iron-boron-carbon metallic glass (71 at.% Fe, 22 at.% B and 7 at.% C) / r2SCAN (remark: a learned potential made the glass) / E-modulus 173.577 GPa
WSe₂ [No. 187], CB electrons / HSE06 + SOC / maximum PF/τ at room temperature with a Seebeck coefficient of at least 100 μV/K in magnitude 15 ×10¹⁰ W/(m K² s)
Ca₂ZnN₂ [No. 139], point defect Caᵢ / r²SCAN with HSE06 band edges (remark: further charges may be stable) / unpaired electron count at charge 0 2
gamma-GaSe [No. 160], point defect Va_Se, Wyckoff position 3a (0, 0, 0.48) / HSE06 (remark: further charges may be stable) / E_ZPL (hole capture, initial charge -1) 1.20 eV / reorganisation energy λ for hole capture by a centre of charge -1 0.43 eV / ⟨ħω⟩ (h⁺ capture, initial q = -1) 19 meV / Huang–Rhys factor S (lower bound, hole capture, q = -1) 23.1 / classical energy barrier for hole capture by multiphonon emission at charge -1 0.34 eV / luminescence peak if a centre of charge -1 captures a hole radiatively 0.77 eV
ScVTe₂O₈ [No. 14], point defect Te_V / r²SCAN+rVV10 with HSE06 band edges / transition level (+/−) above Ev 2.09 eV / transition level (+/−) below Ec 1.91 eV
Ni₃Se₄O₁₀Cl₂ [No. 12], temp. 300 K / r²SCAN+U / Γ_4ph as a percentage of Γ_total for heat-carrying phonons 33 / percentage contribution of tunneling to thermal conductivity 23
Ba₈AgGe₂ [No. 12] / r2SCAN / Vzz at the Ag nucleus 10.1 ×10²¹ V/m² / asymmetry parameter of the electric field gradient at Ag 0.42 / Vzz at the Ge nucleus 2.09 ×10²¹ V/m² / asymmetry parameter of the electric field gradient at Ge 0.02 / magnitude of CQ(Ge) 9.91 MHz / highest Ge NQR frequency 1.65 MHz
Rb₃AgMn₂Cl₉ [No. 164] / r2SCAN / spin stiffness D 345 meV Å² / exchange stiffness parameter 3.3 pJ/m
CdₓZn₁₋ₓGeP₂ (x = 0.875) [No. 122], random mixed crystal / HSE06 / theoretical band gap bowing parameter 0.37 eV
θ-Al₂O₃ [No. 12], Si_Al–Va_O complex / HSE06 (remark: Si_Al–v_O(+3) is lower with its parts further apart) / pairing energy for (Si_Al-Va_O)••• from Si_Al• + Va_O•• (positive = bound) -1.13 eV
nickel-zirconium-titanium-phosphorus metallic glass (34 at.% Ni, 25 at.% Zr, 24 at.% Ti and 17 at.% P) / r2SCAN (remark: a learned potential made the glass; the density missed its lab check) / mean coordination by solid-angle shells 11.683 / mean bond length by solid-angle shells 2.776 Å
CoPt₂ [No. 71] / r²SCAN + SOC / μ_orb of Co (spins ∥ b) 0.091 μ_B / μ_orb of Pt (spins ∥ b) 0.072 μ_B / orbital contribution to the Co magnetic moment with spins oriented along the c axis 0.055 μ_B / orbital contribution to the Pt magnetic moment with spins oriented along the c axis 0.075 μ_B
LaCo2Si [Cmcm] / r²SCAN + SOC / magnetocrystalline anisotropy energy per unit volume 0.71 MJ/m³ / E_MAE 0.15 meV per magnetic atom
Ca3NS [C2/c] / HSE06 / theoretical energy gap 0.8 eV
red bronze KMo₃O₉ [No. 12] / r²SCAN+U shifted to the HSE06 gap / direct-transition absorption coefficient α(589 nm) 10 per μm
Rb₆ReP₄ [No. 186] / r²SCAN+rVV10 / ρλ along the worst axis 543 ×10⁻¹⁶ Ω m²
Sc₃Co₄P₄ [No. 71] / r²SCAN + SOC / μ_orb of Co (spins ∥ b) 0.030 μ_B / orbital contribution to the Co magnetic moment with spins oriented along the c axis 0.017 μ_B
RbKS [No. 62], positive charge carriers (holes) / HSE06 + SOC / (PF/τ)_max (300 K) 7.3 ×10¹⁰ W/(m K² s) / (PF/τ)_max (600 K) 12 ×10¹⁰ W/(m K² s) / (PF/τ)_max (900 K) 12 ×10¹⁰ W/(m K² s)
Rb₂PbUSe₄ [No. 10] / r²SCAN+rVV10 / theoretical electronic band gap Eg with SOC included 0.51 eV
LaIrPt [P-6m2] / r2SCAN / magnitude of CQ(Ir) 175 MHz / highest Ir NQR frequency 87.3 MHz / Vzz at the Pt nucleus 11.0 ×10²¹ V/m² / asymmetry parameter of the electric field gradient at Pt 0.00
Mg₂Al₂Te₂S₃ [No. 164], positive charge carriers (holes) / HSE06 + SOC / 300 K Seebeck coefficient when doped to 1e+21 carriers per cubic centimeter 18 μV K⁻¹
Nb₂Co₂Au [No. 127] / r2SCAN / Vzz at the Au nucleus 21.5 ×10²¹ V/m² / asymmetry parameter of the electric field gradient at Au 0.00 / magnitude of CQ(Au) 284 MHz / highest Au NQR frequency 142 MHz
single-layer PbI₂/NbN (100) interface / r²SCAN+rVV10 with HSE06 band edges (remark: the sheet didn't stay whole; this method failed a lab check: a barrier's change between two contacts, against spectra) / electron Schottky barrier 0.085 eV
PaOBr [No. 10] / r²SCAN+rVV10 shifted to the HSE06 gap / refractive index (589 nm, nearly ⊥ ab plane) 1.62 / RI at 589 nm (vibration direction 9° from a) 2.46 / refractive index along the b axis at 589 nm 3.94